CuNi3O (Pm-3m) by LDA+U => electronic density of states near the Fermi level (within about 0.4 eV) 0.550 states/eV per atom
RuW5Ta6 (Immm), V_W (q = 0) (site 1 of 3), 24-atom host supercell by HSE06 => electronic density of states near the Fermi level (within about 0.4 eV) 0.569 states/eV per atom
FeCo3Ni (R3m), Ru substituting for Fe, 1 in 7 by r2SCAN => electronic density of states near the Fermi level (within about 0.4 eV) 0.833 states/eV per atom, spin polarization near the Fermi level -65.76 %, net spin magnetic moment per cell 61.81 μB, highest spin moment of any atom 2.906 μB
Ti2C (I41/amd), Fe substituting for Ti, 1 in 16 by HISS => electronic density of states near the Fermi level (within about 0.4 eV) 0.335 states/eV per atom, spin polarization near the Fermi level 8.68 %, net spin magnetic moment per cell 3.656 μB, highest spin moment of any atom 3.192 μB
Zn4CaSr3 (P4/mmm), La_Ca, 1 in every 4 substituted by r2SCAN => electronic density of states near the Fermi level (within about 0.4 eV) 0.675 states/eV per atom
RuMo3N4 (P-6m2) by v2-sregTM => electronic density of states near the Fermi level (within about 0.4 eV) 0.564 states/eV per atom
Bi4U3 (I-43d) by PBEsol => electronic density of states near the Fermi level (within about 0.4 eV) 2.777 states/eV per atom, spin polarization near the Fermi level 81.63 %, highest spin moment of any atom 2.003 μB; vs experimental value: ordered moment = 2.31 μB (Th3P4 type, for U, U5-6 sites, net moment along [001])
NiHf2 (I4/mcm), Cu_Ni, 12.5% Cu-doped by r2SCAN (remark: doubtful: the average over energy may be far from the value at the Fermi level itself, and can even change the other way) => electronic density of states near the Fermi level (within about 0.4 eV) 1.018 states/eV per atom
NbRu2NiAl2 (Amm2) by WC => electronic density of states near the Fermi level (within about 0.4 eV) 0.551 states/eV per atom
Zr5P2Se4 (C2/m), neutral Zr vacancy (site 2 of 3), 33-atom cell by HISS => electronic density of states near the Fermi level (within about 0.4 eV) 0.289 states/eV per atom
PtTe (R-3m), As_Te, 1 in every 14 substituted by SG4 => electronic density of states near the Fermi level (within about 0.4 eV) 0.455 states/eV per atom
In3Al3Pt4 (Cm) by PBEsol => electronic density of states near the Fermi level (within about 0.4 eV) 0.203 states/eV per atom, energy relative to the composition-weighted average of Pt2In3 and Pt2Al3 in their P-3m1 forms 26.56 meV atom⁻¹